DFT results

formula; space group; case; theory; remark; result
KRhSeS; C2/m; -; SOGGA; -; elastic Debye temperature θD 310.5 K
chalcostibite CuSbS2; Pnma; Ge substituting for S (3-fold site), 1 in 16; r²SCAN; doubtful; substitution energy 2.23 eV
tetragonal Ta-Mo compound Ta₅Mo₄; I4/mmm, #139; (100) surface, 9.6 Å film; GGA-PBEsol; -; density of states within about 0.2 eV of the Fermi energy 1.009 states/eV per atom
hexagonal Y-Hf-Zn compound YHf₂Zn₆; P6/mmm, #191; point defect Zn_Hf×, 27-atom cell, from the pure elements; LDA; doubtful: it includes the strain energy of another functional's geometry; defect formation enthalpy ΔHf 1.75 eV
monoclinic LaTlInBiSe₄; P2/m, #10; -; PBEsol0; doubtful: it includes the strain energy of another functional's geometry; ΔH_mix relative to LaIn₂BiSe₄ (P2/m) and LaTl₂BiSe₄ (P2/m) 5.563 meV atom⁻¹
rhombohedral Sc-Cu-Zn compound Sc₃Cu₇Zn₂; R-3m, #166; point defect Ag_Cu (7-fold site), 4.76% Ag; HSE; -; density of states within about 0.4 eV of the Fermi energy 0.510 states/eV per atom
orthorhombic ZrGe₂Si₃N₈; Imm2, #44; -; DD-r2SCANH; -; "calculated largest eigenvalue gap in the neighborhood of the Fermi level 3.414 eV; calculated energy separation between the highest filled and lowest empty states 3.414 eV"
tetragonal CsO₂; I4/mmm, #139; point defect Ba_Cs, 1 in 8; MACE-MPA-0 (machine-learned potential); -; substitution energy -2.54 eV